{"compound": "dissociation of adsorbed SiFI2 into adsorbed SiFI and an adsorbed I atom on Ni-terminated δ-Ni2Si(100) (axes b < a < c)", "method": "harmonic transition-state theory on RPBE//rev-vdW-DF2", "remark": "an adsorbate has partly split; no saddle, as the path falls straight to the products", "base-10 logarithm of the per-site reverse rate constant in s⁻¹ at 300 °C and unit coverages": 6.0}
{"compound": "silicon (100) surface in the 2×1 reconstruction with one fluorine atom at each end of every dimer", "system": "etch step F2(g) → F (on a further Si and a further Si) + F (on the site's own Si), with the surface's Si-Si parted (the first reaction of F2 near the Si-Si dimer bond of (*Si)2(*SiF)SiF; biaxially strained by +2%), 1.23 nm² supercell", "method": "HSE06-D3(BJ)//r2SCAN+rVV10", "remark": "not checked against measurements", "pre-reaction adsorption energy (negative = favorable) [eV]": -0.05, "E_rxn (product minus isolated reactants) [eV]": -6.44}
{"compound": "ScHBr2 on Al/Sc-terminated Al3Sc(111)", "method": "RPBE//rev-vdW-DF2", "remark": "the same calculation in rev-vdW-DF2 missed its lab check", "formation energy w.r.t. Sc(s) + HBr(g) + H2(g) [eV]": -4.51}
{"compound": "the gas-phase ion-pair formation e⁻ + Mo(O)MeCl → Mo(O)Me⁺ + Cl⁻ + e⁻", "method": "r2SCAN-D4//ωB97X-D3(BJ)", "remark": "not checked against measurements", "thermochemical threshold Eth(0 K) [eV]": 8.71}
{"compound": "amorphous In-Ga mixed oxide with a molar In-to-Ga ratio of 1:5", "system": "H atom (neighbours Ga at 1.64 Å (which has 4 O), Ga at 1.83 Å (4 O); nearest O at 2.41 and 2.60 Å) at an O vacancy holding one H (charge 0; as H on metal; the missing O was bonded to 3 Ga; nearest metals Ga at 1.7 Å, Ga at 1.9 Å, Ga at 2.2 Å, In at 3.1 Å and Ga at 3.4 Å)", "method": "LAK on r2SCAN geometries", "remark": "not checked against measurements; a learned potential made the glass; this form is never the stable one in HSE06", "isotropic hyperfine constant A_iso of ¹H [MHz]": 11, "¹H A-tensor principal value (smallest by absolute value) [MHz]": 9.2, "intermediate-magnitude principal value of the ¹H hyperfine tensor [MHz]": 10.0, "strongest principal hyperfine coupling to the hydrogen-1 nucleus [MHz]": 13.8}
{"compound": "amorphous oxide with a metal composition of In:Ga:Zn = 2:1:3", "system": "O atom (neighbours Zn at 1.93 Å (which has 4 O), Zn at 1.96 Å (4 O), Zn at 2.00 Å (4 O), In at 2.29 Å (5 O); 2.48 Å from the defect) at an O vacancy (charge +2; the missing O was bonded to 1 In, 1 Ga and 2 Zn; nearest metals Zn at 2.1 Å, Zn at 2.1 Å, In at 2.4 Å, Ga at 2.6 Å and In at 3.0 Å)", "method": "HSE06 on r2SCAN geometries", "remark": "such values missed their lab check; a learned potential made the glass", "¹⁷O quadrupolar coupling constant C_Q [MHz]": -1.36, "quadrupolar asymmetry parameter ηQ": 0.81}
{"compound": "Gd-doped zinc-blende Ga0.75Sc0.25N (16.7% of cations replaced)", "system": "zero external stress, random alloy modelled by one Ga28Sc12Gd8N48 SQS", "method": "HSE06 on r2SCAN+rVV10 geometries", "remark": "not checked against measurements; 4f levels left out", "VBM position with the wurtzite VBM as zero, anion-aligned [eV]": 0.01, "CBO with respect to the wurtzite phase (anion-aligned, positive if higher than in wurtzite) [eV]": -0.13}
{"compound": "non-crystalline Al2O3 with 7.2 surface OH groups per square nanometer", "system": "reaction O-H* + HfCl4 → O-HfCl3* + HCl at a full inhibitor layer of (dimethylamino)trimethylsilane (bound by SiMe3(NMe2) + H* → SiC3H9* + C2H7N; 2.7 per nm²), 1.11 nm² surface unit cell", "method": "optB88-vdW//r2SCAN+rVV10", "remark": "not checked against measurements; one patch of a glass that a learned potential made; the slab has a lower form", "ΔE‡ relative to the separated reactants [eV]": -0.12, "activation barrier from the adsorbed state [eV]": 0.68, "change in transition-state energy on inhibition, inhibited minus uninhibited, most favourable site on each surface [eV]": 1.40, "reaction energy to the adsorbed products, relative to the separated reactants [eV]": -0.30, "reaction energy from the separated reactants to the separated products [eV]": -0.20}
{"compound": "Cl at the asymmetric 82° grain boundary (-1 3 -2)/(-1 0 1) in C54 TiSi2", "system": "lowest arrangement found, 4.97 solute atoms per nm², with a the shortest axis and c the longest", "method": "r2SCAN", "remark": "the solute changed the boundary's structure; a lower structure may exist", "shortest Cl–Si interatomic distance [Å]": 2.20, "average atoms-in-molecules (AIM) charge of the Cl solutes [e]": -0.72, "mean Voronoi volume of the chlorine solutes [Å^3]": 21.9}
{"compound": "a free-standing (110) film of 8 cation layers cut from polar orthorhombic (Pca21) ZrO2", "system": "polar axis c, with 1 HF taken up on each face per 37 Å² cell", "method": "r2SCAN+rVV10", "remark": "not checked against measurements", "avg. bond length (cation layer no. 1 from the surface, top/bottom avg.) [Å]": 2.095, "avg. bond length (cation layer no. 2 from the surface, top/bottom avg.) [Å]": 2.139, "avg. bond length (cation layer no. 3 from the surface, top/bottom avg.) [Å]": 2.143, "avg. bond length (cation layer no. 4 from the surface, top/bottom avg.) [Å]": 2.146}
{"compound": "gas-phase reaction SnH3(NH2)⁻ → SnH3⁻ + NH2", "method": "ωB97M-V//ωB97X-D3(BJ)", "remark": "not checked against measurements; the ion is at best metastable", "dissociation energy D_0 [eV]": 0.93}
{"compound": "Zn-Mo co-doped wurtzite AlN with 12.5% Zn and 4.17% Mo on the cation sites", "system": "no applied stress, one SQS realization with cell contents Al40Zn6Mo2N48, uniformly poled (one domain)", "method": "LDA", "remark": "the same calculation in r2SCAN+rVV10 missed its lab check; the gap is narrow, which makes responses unsure", "d33 [pm/V]": 8.1, "d31 [pm/V]": -3.2, "d15 [pm/V]": -3.3, "d33,f (clamped film, along c) [pm/V]": 5.72}
{"compound": "an O vacancy near the interface of SiO2 on Si3N4", "system": "5.1 Å into the amorphous SiO2 from interface 1, at a site bonded to 2 Si", "method": "HISS", "remark": "one site in one model; a metastable level in HSE06; includes a wider rearrangement of the stack; not converged with the cell's size; the same calculation in HSE06 missed its lab check", "ε(+2/+1) − E_VBM, a-Si3N4 [eV]": 1.36}
{"compound": "perovskite SrTiO3 with 1 Ce for Ti in 8 formula units", "system": "stress-free, space group R3, pseudocubic axes a ≤ b ≤ c", "method": "PBEsol on r2SCAN+rVV10 geometries", "remark": "this method missed its lab check", "ε∞,aa": 5.62, "clamped-ion permittivity along the b axis": 5.62, "optical permittivity ε∞ along c": 5.62}
{"compound": "ordered Ge0.25Si0.75", "space_group": "P-4m2, #115", "system": "Pd at the Si position (Pd_{Si}), chemically ordered alloy, 1c position with a first shell of 4 Si at a mean radius of 2.36 Å", "method": "HSE06", "remark": "this method missed its lab check on levels", "zero-phonon transition energy for hole capture by the q = -1 defect [eV]": 0.66, "reorganisation energy λ for hole capture by a centre of charge -1 [eV]": 0.13, "mean phonon energy ħω for hole capture at q = -1 [meV]": 31, "lower limit on the Huang–Rhys factor for hole capture by a center of charge -1": 4.3, "classical barrier height Eb for nonradiative h⁺ capture at q = -1 [eV]": 0.52, "peak photon energy emitted if hole capture by the -1 charge state is radiative [eV]": 0.53}
{"compound": "β-silicon nitride", "space_group": "P6_3/m, #176", "system": "Cr interstitial defect (Cr_{i})", "method": "HSE06", "remark": "a lower state may be missing; this method missed its lab check on levels", "zero-phonon line (ZPL) for electron capture at q = +2 [eV]": 4.00, "dFC (electron capture, initial charge state +2) [eV]": 0.94, "average vibrational quantum for electron capture by a centre of charge +2 [meV]": 71, "classical energy barrier to non-radiative electron capture by the defect in charge state +2 [eV]": 2.50, "PL peak position for radiative electron capture by the +2 charge state [eV]": 3.06, "luminescence band width at room temperature for capture of an electron by the defect with charge +2 [eV]": 0.65}
{"compound": "reactant-side complex on the gas-phase pathway from WCl5 + SiF(OH)(OSiH3)2 to W(OSiF(OSiH3)2)Cl4 + HCl", "system": "doublet; second reactant: a molecular model of a silanol beside a fluoride; surface modeled: silica", "method": "ωB97X-D3(BJ)", "d(H–Cl) for the bond formed by the reaction [Å]": 2.73, "H-Cl Mayer bond order (bond formed by the reaction)": 0.00}
{"compound": "gas-phase dissociative ionization e⁻ + AlCl(OMe) → AlCl⁺ + OCH3 + 2 e⁻", "method": "r2SCAN-D4//ωB97X-D3(BJ)", "remark": "not checked against measurements", "thermochemical threshold Eth(0 K) [eV]": 11.90}
{"compound": "GaMe3 adsorbed on bare Ge(100), with buckled dimers (p(2×2))", "system": "coverage 0.78 per nm², intact", "method": "r2SCAN+rVV10", "remark": "this method missed its lab check; distant slab atoms move, so it may depend on the cell's size; at best metastable, as a reacted form is lower in r2SCAN+rVV10", "binding energy to the surface (negative if bound) [eV]": -0.57}
{"compound": "CH2OH on Co/Si-terminated CoSi2(110)", "method": "r2SCAN+rVV10//rev-vdW-DF2", "remark": "the same calculation in rev-vdW-DF2 missed its lab check", "ΔEf (vs. CH4(g), H2O(g), H2(g)) [eV]": 0.81}
{"compound": "gas-phase protolysis Cu(iPr-amd) + N2H4 → Cu(NH2NH) + HiPr-amd", "system": "HiPr-amd: N,N'-diisopropylacetamidine, iPr-amd: N,N'-diisopropylacetamidinate", "method": "transition-state theory with Eckart tunneling on ωB97M-V//ωB97X-D3(BJ)", "remark": "this method missed its lab check on rates; in ωB97M-V at 300 °C it's limited by the products' separation, so only an upper bound; overstated, as the saddle lies below the reactants; the pair may be trapped as a complex", "log10 per-collision reaction probability (HPL, 100 °C)": -9.8, "log10 per-collision reaction probability (HPL, 200 °C)": -7.5, "log10 per-collision reaction probability (HPL, 300 °C)": -6.0, "log10 per-collision reaction probability (HPL, 400 °C)": -4.9}
{"compound": "CCHCHC(O)CHC* fragmentation step giving CHCHC* + CCHCO* on an Ru(10-15) slab", "method": "optB88-vdW//rev-vdW-DF2", "remark": "not checked against measurements", "reaction energy for separately adsorbed reactants and products [eV]": -0.33}
{"compound": "GaN(10-10) with all Ga on-top sites singly occupied by OH and all N on-top sites by H", "system": "band of the bend of OH bonded to Ga (6 modes per cell), 1.0 nm² supercell", "method": "r2SCAN+rVV10", "remark": "not checked against measurements", "surface-normal component of the infrared intensity per cell [km/mol]": 170}
{"compound": "InGaZnO4 with an amorphous structure", "system": "O atom (bonded to 1 In, 1 Ga and 1 Zn; 4.00 Å from the defect) at an O vacancy holding two H (charge 0; as one H on metal and a hydroxyl; the missing O was bonded to 3 In; nearest metals In at 2.0 Å, In at 2.1 Å, In at 2.3 Å, Zn at 3.0 Å and Zn at 3.2 Å)", "method": "r2SCAN", "remark": "not checked against measurements; a learned potential made the glass; it may ionize in a larger cell; includes a lasting rearrangement of the glass; with the core hole its sign may differ", "initial-state O 1s binding energy relative to the average for oxygen in the defect-free film [eV]": -0.32, "initial-state O 1s core-level binding energy shift relative to the same atom in the defect-free structure [eV]": 0.20}
{"compound": "amorphous SiO2 with 4.1 OH per nm²", "system": "etch step (*O)3SiF + HF(g) → (*O)2SiF2 + *OH (HF breaking the Si-O back bond, with a neighbouring group of the surface as the proton's relay), at a site where one Si atom starts bonded to F at 1.59, O at 1.60, O at 1.63, O at 1.63 Å, 1.45 nm² cell", "method": "RPBE//r2SCAN+rVV10", "remark": "r2SCAN+rVV10 missed its lab check on barriers; one patch of a glass that a learned potential made; one site of one small amorphous model; the reference surface relaxed to a lower form; the surface is metastable, as it has a lower form", "activation energy from the adsorbed state [eV]": 1.88, "saddle-point energy relative to the separated reactants [eV]": 1.59, "backward reaction barrier [eV]": 2.79}
{"compound": "aluminum and niobium co-doped HfO2, monoclinic P21/c polymorph, 12.5% and 12.5% of cation sites respectively", "system": "zero external stress, random alloy modelled by one Hf24Al4Nb4O64 SQS", "method": "PBEsol", "remark": "not checked against measurements", "pseudocubic short-axis length [Å]": 5.035, "second-longest pseudocubic lattice parameter [Å]": 5.074, "largest of the three pseudocubic cell lengths [Å]": 5.266}
{"compound": "HCOO adsorbed on Ir(111) precovered with 13.6 F per nm²", "system": "1.03 nm² cell", "method": "r2SCAN+rVV10//rev-vdW-DF2", "remark": "the same calculation in rev-vdW-DF2 missed its lab check on clean surfaces", "ΔEf (vs. H2O(g), CH4(g), H2(g)) [eV]": 0.35, "ΔΔE_ads vs. clean surface (positive = weaker binding) [eV]": -0.78}
{"compound": "rutile-type TiO2 with 2 substitutional Al on the Ti sublattice and 1 vacancy on the O sublattice per 8-formula-unit cell", "system": "(001) film, biaxial strain η = +1%, minimum-energy configuration among those sampled, Cm space group, ideal rutile coordinates with a ≤ b, single domain, strain-clamped, at 0 K", "method": "LDA", "remark": "the same calculation in r2SCAN+rVV10 missed its lab check; undoped rutile TiO2 comes out much too soft", "orientationally averaged static dielectric constant": 43.3, "static relative permittivity along the film normal": 70.2, "static dielectric tensor component εaa": 29.8, "static permittivity εb": 29.8, "static relative permittivity along the c axis": 70.3}
{"compound": "reaction Ir(C2H4)2(acac)(g) → Ir(s) + 17/4 C(s) + CO2(g) + 15/4 CH4(g)", "system": "acac: acetylacetonate", "method": "optB88-vdW//rev-vdW-DF2", "remark": "this method missed its lab check, putting depositions too far uphill", "electronic reaction energy ΔEr [eV]": -4.28, "reaction Gibbs energy at 200 °C with all gaseous species at partial pressures of 1 bar [eV]": -6.75, "reaction Gibbs energy at 300 °C with all gaseous species at partial pressures of 1 bar [eV]": -7.21, "reaction Gibbs energy at 400 °C with all gaseous species at partial pressures of 1 bar [eV]": -7.66}
{"compound": "Al/Sb co-substituted rutile TiO2 (4 Al and 4 Sb per 8 f.u., each replacing one Ti)", "system": "lowest-energy configuration found, relaxed to zero stress, space group P-421m", "method": "DD-PBE0 on r2SCAN+rVV10 geometries", "remark": "not checked against measurements", "computed band gap Eg [eV]": 4.38}
{"compound": "SiCl2 adsorbed on Rh(211)", "method": "rev-vdW-DF2", "remark": "some starts fell apart, so it may be short-lived", "ΔZPE_ads [eV]": 0.03, "net atoms-in-molecules (AIM) charge of the adsorbate [e]": 0.19, "work function shift on adsorption at 1 adsorbate per 1.07 nm² [eV]": 0.14, "highest harmonic vibrational frequency of the adsorbate [1/cm]": 359}
{"compound": "amorphous oxide with a metal composition of In:Ga:Zn = 1:3:2", "system": "O atom (bonded to 2 In and 2 Zn; 3.45 Å from the defect) at interstitial H (charge -1; as H on metal; nearest metals Ga at 1.5 Å, Zn at 2.5 Å, In at 2.5 Å, Ga at 3.0 Å and Zn at 3.4 Å)", "method": "HSE06 on r2SCAN geometries", "remark": "such values missed their lab check; a learned potential made the glass; usually not the lowest form at this charge; the sign means little, as η is near 1", "¹⁷O quadrupolar coupling constant C_Q [MHz]": -2.25}